First-principles data

With HSE06 hybrid DFT, we obtain for bismuth oxyselenide [I4/mmm] (at 2.5 GPa) a computed direct band gap of 2.344 eV.

With HSE06 hybrid DFT, we obtain for SrBeSbH [P3m1] a computed direct band gap of 2.763 eV and a hole effective mass m$_h$* harmonically averaged over directions of 0.412 m0.

With RS-DDH, we obtain for potassium hexafluoroniobate [Fm$\bar{3}$m] a computed direct band gap of 11.69 eV.

With AM05, we obtain for NaCuHgSnS$_4$ [I$\bar{4}$] (on the lattice of AgCuHgSnS4) a computed direct band gap of 0.356 eV.

With HSEsol, we obtain for Mg$_2$HgZn$_2$O$_5$ [R3m] (at 12 GPa) a computed direct band gap of 1.150 eV.

With DFT-LDA, we obtain for chalcopyrite copper gallium disulfide (-2% uniaxial strain along [110]) a computed direct band gap of 0.979 eV. As measured, unstrained CuGaS2 (I-42d) has a band gap of 2.43 eV.

With TASK, we obtain for Ba$_4$SrTe$_5$ [R$\bar{3}$m] a computed direct band gap of 3.444 eV.

Calculations on PbCd$_3$Se$_3$Te [Pmm2] (+1.5% biaxial strain in the (010) plane) with B3LYP yield a computed direct band gap of 2.688 eV.